Compound & Symmetry & System & Functional & Average distance from Ga to its 4 nearest neighbors [angstrom] \\
\hline
K$_{2}$InGaS$_{4}$ & P1 & 2:2 superlattice & r²SCAN & 2.292 \\
Ga2TeSSe & Cc & - & HSE & 2.463 \\
In3Ga3P4As2 & C222 & 2 + 2 superlattice & HSE & 2.429 \\